interstitial H at the coincidence interface of C54 TiSi2(001) with Ti-terminated TiN(111), most stable site, one solute atom per 1.38 nm², matched at 7:19 surface cells, rotated by 4.2°, TiN strained by -3.1% and -3.6%, with a the shortest axis and c the longest by DFT-r2SCAN (remark: an idealized interface, with no sites tried inside the TiN; may not be fully relaxed; the host has moments that may be an artifact; the interface was relaxed in a higher electronic state) → shortest H-Ti distance from the solute 1.87 Å, shortest H-Si distance from the solute 2.45 Å, shortest H-N distance from the solute 2.58 Å, Bader charge of the H solute -0.70 e, Voronoi volume of the H solute 9.1 Å³
H interstitial at the coincidence-lattice interface between Al3Sc(111) and Ti(0001), most stable site, one solute atom per 0.87 nm², matched at 1:4 surface cells, rotated by 0°, Ti strained by -1.6% and -1.6% by DFT-r2SCAN (remark: an idealized interface, with no sites tried inside the Ti) → shortest H-Ti distance from the solute 1.86 Å, shortest H-Sc distance from the solute 1.89 Å, Hirshfeld magnetic moment of the H solute 0.00 μB, Voronoi volume of the H solute 10.3 Å³